DFT results

When CaAuF4 (I4/mcm) is calculated with r²SCAN (remark: doubtful: the average over energy may be far from the value at the Fermi level itself, and can even change the other way), the D(E) averaged from about 0.4 eV below to about 0.4 eV above EF is 0.431 states/eV per atom.
When Sn3TiTe8 (R-3m) is calculated with rev-vdW-DF2, the D(E) averaged from about 0.4 eV below to about 0.4 eV above EF is 0.679 states/eV per atom.
When HfCoNiZn (F-43m) is calculated with r²SCAN+rVV10, the D(E) averaged from about 0.4 eV below to about 0.4 eV above EF is 0.666 states/eV per atom.
We ran r²SCAN+SOC on a neutral vacant nitrogen site in La2YGaN (P4/mmm) (30-site supercell) and found that its D(E) averaged from about 0.4 eV below to about 0.4 eV above EF is 0.612 states/eV per atom.
When Ba2Au3Cu (Fmmm) is calculated with vdW-DF3-opt2, the D(E) averaged from about 0.4 eV below to about 0.4 eV above EF is 0.397 states/eV per atom.
We ran r²SCAN on La6RhSb2 (P31m) and found that its D(E) averaged from about 0.4 eV below to about 0.4 eV above EF is 1.180 states/eV per atom.
We ran r²SCAN on a neutral vacant aluminum site (site 2 of 3) in Ba7Al10 (R-3m) (34-site supercell) and found that its D(E) averaged from about 0.4 eV below to about 0.4 eV above EF is 0.504 states/eV per atom.
When bromine on the tellurium site in Zr4S2Se5Te (P3m1) (1 in every 4 substituted) is calculated with vdW-DF3-opt1, the D(E) averaged from about 0.4 eV below to about 0.4 eV above EF is 0.258 states/eV per atom.